Calculated properties

crystal  case  theory  remark  impurity segregation energy at the most favourable site with respect to a substitutional lattice site in bulk NiAl (negative = exothermic) [eV]
Al_Ni substitutional defect at the Σ7 (321)[-111] symmetric tilt GB in NiAl (CsCl type)  one antisite atom per 0.92 nm²  RPBE  not checked against measurements  -0.85